DFT results

Calculations on the HfPdNiAl (11-20) surface (P-6m2, #187) (10.4 Å film) with HSE06 (remark: doubtful: it includes the strain energy of another functional's geometry) yield a surface energy of 2.03 J/m2.

With SG4, we obtain for the RuIrCu (101) surface (P4/nmm, #129) (10.4 Å film) a density of states within about 0.2 eV of the Fermi level of 1.007 states/eV per atom.